First-principles data

compound; space group; functional; remark; formation energy [eV per atom]
HfTi5Co4Li6; Amm2, orthorhombic; r²SCAN; -; 0.0
AgPt3Au4Al8; P1, triclinic; MS1; doubtful: it includes the strain energy of another functional's geometry; -0.7